First-principles data

clean Rh(111) surface, N atom (in N2; bonded to N, and to Rh of the surface) of reacted N2O (split into N2 (on Rh) and O (on Rh)), surface coverage 1.01 nm⁻² | PBEsol ΔSCF on r2SCAN+rVV10 geometries (remark: other products may be lower) | N 1s binding energy (referenced to the Fermi level, calibrated to one measured line): 400.44 eV
B-doped InAs (F-43m, 6.25% of In sites substituted, 1.1×10²¹ cm⁻³), neutral dopants in a periodic supercell, lattice constants fixed at the undoped r2SCAN+rVV10 values, without SOC | r2SCAN meta-GGA (remark: not checked against measurements; the doped cell is a semimetal) | CB velocity ratio (doped/undoped, corrected for zone folding, at the E$_{F}$ expected for 1 e⁻ per dopant): 0.92 | unfolded conduction-band spectral weight at the Fermi level expected for one electron per dopant: 80 % | B character of the CB (at E$_{F}$ for 1 e⁻ per dopant): 4.6 % | projected weight of the undoped conduction band on the atom to be replaced, at the level one electron per dopant would reach: 3.4 %
the gas-phase reaction Cu(acac)(C2H4) → Cu(acac) + C2H4, acac: acetylacetonato | ωB97M(2)//PBE0-D3(BJ) (remark: this method missed its lab check) | bond dissociation enthalpy (BDE) at 298 K: 171.6 kJ mol⁻¹
dehydrated surface of amorphous SiO$_{2}$ with strained, exposed silicon sites and free OH groups at 1.4 nm⁻², band of the O-H stretch of OH bonded to Si (one mode per cell) at the reacting site before the step O-H* + HfCl4 → O-HfCl3* + HCl, slab model with a cell area of 1.5 nm² | DFT (PBEsol) (remark: one small patch, and a learned potential made the glass) | average interatomic distance in the bonds that stretch: 0.970 Å
free-standing ZrO$_{2}$ slab (parent phase: tetragonal P42/nmc, orientation: (112), cation layers: 8), hkl in the 3.6 × 3.6 × 5.2 Å cell setting, 1 NH$_{3}$/37 Å² adsorbed on each face | LDA on r2SCAN+rVV10 geometries (remark: not checked against measurements) | bulk energy of the parent phase with respect to monoclinic P21/c bulk: 54.7 meV per cation
β-Si3N4 in P63/m, B on Si's site, in its lowest form at each charge | r2SCAN meta-GGA (remark: not checked against measurements) | E(0/-) - E$_{VBM}$: 0.34 eV | pressure dependence of the (0/-1) level above E$_{V}$, d(E$_{T}$ − E$_{V}$)/dP: -2 meV/GPa | pressure coefficient of the energy separation from the (0/-1) level up to the CBM: 16 meV/GPa
the second transition state in the aqueous cleavage of the Si-C bond of Si(NH2)3-CH2SiH3 (a cluster model of SiCN) by F⁻, 3 further explicit waters, etchant at 1 mol/L, associative path; at this point: Si-C breaks and H transfer | ωB97M-V/SMD//B3LYP-D4 | Si-C Wiberg bond order (bond to the leaving group): 0.11 | IAO atomic charge at the Si centre: 1.83 e | leaving-carbon IAO charge: -1.24 e
baddeleyite-type hafnia, pair made of a hydrogen interstitial defect and nitrogen replacing oxygen (H$_\text{i}$–N$_\text{O}$), O sublattice position coordinated by 3 Hf atoms, mean separation 2.08 Å, total spin magnetization 1 μB (charge state +3), 0 μB (charge state +2), metastable state of the +2 defect | HISS (remark: one charge is never the lowest (negative U); it has rearranged away from the named sites; the pair isn't bound at some charges; such values missed their lab check) | structural relaxation energy of the q = +3 state from the atomic positions of the q = +2 state: 1.78 eV | Huang-Rhys parameter for charge state +3, from the relaxed geometry of charge state +2: 66 | 1D effective phonon energy ħΩ, charge +3, +3/+2 CCD: 24 meV | structural relaxation energy of the q = +2 state from the atomic positions of the q = +3 state: 1.36 eV | Huang-Rhys parameter for charge state +2, from the relaxed geometry of charge state +3: 48 | 1D effective phonon energy ħΩ, charge +2, +3/+2 CCD: 24 meV
Ru in place of one Ta atom 2.2 Å below the Ta(110) surface | RPBE on rescaled rev-vdW-DF2 geometries (remark: the same calculation in rev-vdW-DF2 missed its lab check on pure metals) | ΔE$_{sub}$ (Ru from Ru(s), Ta to Ta(s)): -0.84 eV | E$_{seg}$ (vs. equivalent site 4.6 Å deep, negative when this site is preferred): 0.30 eV
IGZO in P2/m, lithium replacing zinc (LiZn), Ga and Zn ordered in rows, charge 0, spin 1/2, about C1 symmetry, nucleus: Ga with 4 O at 1.84 to 1.87 Å, 2.66 Å from the atom with the most spin | PBEsol on HSE06 geometries | ⁶⁹Ga quadrupole coupling constant: 10.4 MHz | atomic spin population (Voronoi partitioning): -0.002 electrons
SiH$_{3}$OCH(CH$_{2}$N(CH$_{3}$)$_{2}$)(CH$_{3}$)(ads) on Ni$_{2}$Si(100) with Ni surface termination (δ phase, axis convention b < a < c) | RPBE//rev-vdW-DF2 (remark: the same calculation in rev-vdW-DF2 missed its lab check; some starts fell apart, so it may be short-lived) | E$_{ads}$ (negative if bound): -1.48 eV | E$_{form}$ relative to CH$_{4}$, NH$_{3}$, H$_{2}$O, SiH$_{4}$ and H$_{2}$ gases: 3.78 eV
H/Si(111) surface, H-covered everywhere but the reaction site, reaction Cl* + H* → HCl(g) (recombinative desorption) at two neighbouring top atoms (Si-Cl and Si-H), 1.15 nm² simulation cell | rev-vdW-DF2//r2SCAN+rVV10 (remark: r2SCAN+rVV10 missed its lab check on barriers; the saddle may be that of another motion) | E$_{act}$: 2.89 eV | backward barrier from the adsorbed products: 0.03 eV | overall energy barrier including desorption (largest rise from any state to a later one): 3.17 eV
isolated neutral As–La atom pair, most stable electronic state found within the spin-unrestricted approach | scalar-relativistic r2SCAN | S² expectation value at an internuclear distance of 0.7 Å: 6.02 | S² expectation value at an internuclear distance of 0.8 Å: 2.01 | S² expectation value at an internuclear distance of 0.9 Å: 2.01 | S² expectation value at an internuclear distance of 1 Å: 2.01 | S² expectation value at an internuclear distance of 1.1 Å: 2.00 | S² expectation value at an internuclear distance of 1.2 Å: 2.00
cristobalite-like germanium diselenide in I$\bar{4}$2d, magnesium interstitial defect (Mg$_\text{i}$) | HSE06 hybrid DFT | r$_{min}$(Mg–Se), charge state q = +2: 2.60 Å | r$_{min}$(Mg–Se), charge state q = 0: 2.54 Å
one Mo adatom on the Ti(0001) surface biaxially compressed by 1.5% | DFT (PBEsol) (remark: the program warned about an electronic state; functionals disagree on its spin) | minimum adatom–Ti distance at the TS of the lowest-barrier hop: 2.20 Å | transition-state height above the clean surface's topmost atom, for the lowest-barrier hop: 1.56 Å | absolute value of the Hirshfeld-projected spin moment on the adatom, easiest-hop TS: 0.00 μ_B
free-standing 2H-WSe$_{2}$ monolayer with Rh at the W site | r2SCAN+rVV10 (remark: such values missed their lab check) | E(2+/+) - E$_{VBM}$: -0.45 eV | E$_{CBM}$ - E(2+/+): 2.15 eV | CTL (+2/+1) w.r.t. vacuum: -5.79 eV | E(+/0) - E$_{VBM}$: 0.42 eV | E$_{CBM}$ - E(+/0): 1.28 eV | CTL (+1/0) w.r.t. vacuum: -4.92 eV
the gas-phase dissociation CF3CF2CHF2 → n-C3F7 + H, parent molecule: 1,1,1,2,2,3,3-heptafluoropropane | B2GP-PLYP-D3(BJ)//ωB97X-D3(BJ) (remark: not checked against measurements) | ΔE$_{diss}$(0 K): 4.25 eV
Cl adlayer on the Si-terminated NiSi$_{2}$(111) surface, periodic surface cell of 1.15 square nanometres | rev-vdW-DF2 (remark: not checked against measurements; the surface itself rearranges) | mean formation energy per adsorbate at 8.7 per nm², against Cl$_{2}$(g): -1.87 eV | mean formation energy per adsorbate at 9.5 per nm², against Cl$_{2}$(g): -1.78 eV | mean formation energy per adsorbate at 11.3 per nm², against Cl$_{2}$(g): -1.64 eV
Sn-doped rutile TiO$_{2}$ (1 Sn replacing Ti in 8 formula units), epitaxial (001) film, -2% misfit strain, C2/m phase, ideal rutile frame with a ≤ b | DFT (PBEsol) (remark: not checked against measurements; functionals give different space groups) | a: 4.530 Å | lattice parameter b: 4.530 Å | c lattice parameter: 3.015 Å | cell volume divided by the number of formula units: 30.94 Å^3 | maximum angular distortion of the unit cell from 90°: 0.3 deg
amorphous In-Zn-O with In:Zn = 1:3, H atom (of a hydroxyl; nearest O at 0.995 and 1.72 Å; its O has Zn at 1.99 Å (which has 4 O), Zn at 2.01 Å (4 O), Zn at 2.02 Å (4 O)) at interstitial H (charge +1; as a hydroxyl; nearest metals Zn at 2.5 Å, Zn at 2.5 Å, Zn at 2.5 Å, Zn at 2.6 Å and Zn at 2.7 Å) | LAK on r2SCAN geometries (remark: such values missed their lab check, which had only other elements; a learned potential made the glass) | C_Q (e²qQ/h) of ²H: 0.206 MHz | electric field gradient asymmetry parameter: 0.02
TiO$_{2}$ (rutile), (110) film at +3% biaxial strain, space group Ima2, the ideal rutile cell's axes a ≤ b, single domain at 0 K and fixed strain | DFT-LDA (remark: the same calculation in r2SCAN+rVV10 missed its lab check; the cell is polar, so this may be a frozen ferroelectric's response; undoped rutile TiO2 comes out much too soft) | ⟨ε$_{s}$⟩: 194 | static ε$_{r}$ perpendicular to the film surface: 88.0 | static ε$_{r}$ (E ∥ a): 120 | static permittivity ε$_{b}$: 120 | total (ionic + electronic) dielectric constant in the c direction: 342
free-standing (0001) film of 9 cation layers cut from layered hexagonal (P63/mmc) AlN, hkl relative to a 3.3 Å × 3.3 Å × 4.1 Å cell, unpassivated | HSE06 on r2SCAN+rVV10 geometries (remark: not checked against measurements; the k-mesh can miss a band edge) | mean electron affinity χ of the two faces, referenced to the bulk conduction band minimum: 0.68 eV
zinc-blende indium(III) phosphide, oxygen replacing phosphorus (OP) | HSE06 hybrid DFT (remark: a charge may not be stable; this method missed its lab check) | lowest value of q among the stable charge states: -1 e
S substituting for Al at the coincidence interface of Al-terminated θ-CuAl2(001) with TiN(001), site of lowest segregation energy, one solute atom per 0.72 nm², near-coincidence match of 1:4 surface cells, in-plane rotation 0°, misfit accommodated by straining TiN 0.3% and 0.3% | r2SCAN meta-GGA (remark: an idealized interface, with no sites tried inside the TiN) | nearest Al neighbor distance of the S solute: 2.30 Å | nearest Cu neighbor distance of the S solute: 2.60 Å | nearest Ti neighbor distance of the S solute: 2.76 Å | nearest N neighbor distance of the S solute: 2.94 Å | q$_{Bader}$ of the S solute: -1.47 e | Voronoi volume of the S solute: 17.4 Å^3
aqueous PO(OH)$_{2}$-OPO(OH)$_{2}$ + H$_{3}$O⁺ reaction (acid hydrolysis of the P–O bond, cluster model of phosphosilicate glass), 3 added explicit waters, c(etchant) = 1 mol/L, along the associative path | ωB97M-V/SMD//B3LYP-D4 (remark: this method missed its lab check; in ωB97M-V/SMD it lies below a neighboring minimum, so is no barrier from that side; probably too high, as the hydronium must stay beside the bond) | Gibbs free energy of the first transition state (P-O bond formation and H transfer) relative to the separated reactants at 25 °C: 72.8 kJ mol⁻¹
clean Ru(0001) surface, reaction HfCpCl3 → Hf(C5H5)Cl2* + Cl* (HfCpCl3 = trichloro(cyclopentadienyl)hafnium) at a full inhibitor layer of aniline (bound by aniline → C6H6N* + ½ H2; 1.9 per nm²), less one molecule per cell,, 1.57 nm² periodic slab model | rev-vdW-DF2//r2SCAN+rVV10 (remark: not checked against measurements) | energy change of reaction from isolated reactants to adsorbed products: -2.54 eV
Si-terminated CoSi$_{2}$(111) with an adlayer of SiF, periodic surface cell of 1.12 square nanometres | RPBE//rev-vdW-DF2 (remark: not checked against measurements) | coverage-dependent average formation energy per adsorbate, θ = 0.9 nm⁻², relative to HF, SiH$_{4}$ and H$_{2}$ in the gas phase: -1.50 eV | coverage-dependent average formation energy per adsorbate, θ = 3.6 nm⁻², relative to HF, SiH$_{4}$ and H$_{2}$ in the gas phase: -1.37 eV | coverage-dependent average formation energy per adsorbate, θ = 5.4 nm⁻², relative to HF, SiH$_{4}$ and H$_{2}$ in the gas phase: -1.33 eV | coverage-dependent average formation energy per adsorbate, θ = 8.1 nm⁻², relative to HF, SiH$_{4}$ and H$_{2}$ in the gas phase: -1.27 eV | coverage-dependent average formation energy per adsorbate, θ = 9.0 nm⁻², relative to HF, SiH$_{4}$ and H$_{2}$ in the gas phase: -1.15 eV | coverage-dependent average formation energy per adsorbate, θ = 9.9 nm⁻², relative to HF, SiH$_{4}$ and H$_{2}$ in the gas phase: -1.03 eV
CH$_{2}$NCH* dissociation to CH$_{2}$NC* + H* at the (111) surface of copper | r2SCAN+rVV10//rev-vdW-DF2 (remark: not checked against measurements) | ΔE$_{rxn}$ (species adsorbed separately): 0.01 eV
reaction MoI$_{4}$* + Si* → MoI$_{3}$* + SiI* on Si-terminated tetragonal MoSi$_{2}$(112) | optB88-vdW//rev-vdW-DF2 (remark: this method puts whole depositions too far uphill; the surface itself rearranges) | ΔE$_{rxn}$ (species adsorbed separately): -1.22 eV
Pca2_1 Hf$_{0.5}$Zr$_{0.5}$O$_{2}$:Y with 6.25% Y on the cation sublattice and 1.56% compensating plus 3.12% uncompensated V_O on the O sublattice, no applied stress, one quasirandom Hf$_{15}$Zr$_{15}$Y$_{2}$O$_{61}$ supercell, single-domain homogeneous reversal, Pbcm-mediated, O crossing from one side of the cation planes to the other | DFT (PBEsol) (remark: the same calculation in r2SCAN+rVV10 missed its lab check; real films switch at far lower fields) | intrinsic switching field from the maximum slope of the energy path, forward: 15.8 MV/cm | theoretical intrinsic coercivity from the steepest slope of the polarization-reversal path, backward: 14.6 MV/cm
gas-phase reaction Al(hfac)Cl2 → Al(CF3C(O)CHCO)Cl2 + CF3, hfac: hexafluoroacetylacetonate | ωB97M(2)//PBE0-D3(BJ) (remark: not checked against measurements) | enthalpy of reaction at 298 K: 398.8 kJ mol⁻¹
clean Si$_{0.25}$Ge$_{0.75}$(001)-(2×1), reaction SiH3CH3(g) → SiH2CH3* + H* (dissociative adsorption) at the two atoms of one dimer (bare Si and bare Si), 2.51 nm² simulation cell | transition-state theory on RPBE//r2SCAN+rVV10 (remark: r2SCAN+rVV10 missed its lab check on barriers; one random arrangement of the alloy) | log10 of the rate in s⁻¹ per unoccupied site for gas-phase reactant at 1 Torr crossing the barrier at 300 °C: -1.8 | log10 of the rate in s⁻¹ per unoccupied site for gas-phase reactant at 1 Torr crossing the barrier at 400 °C: -1.2 | log10 of the rate in s⁻¹ per unoccupied site for gas-phase reactant at 1 Torr crossing the barrier at 500 °C: -0.8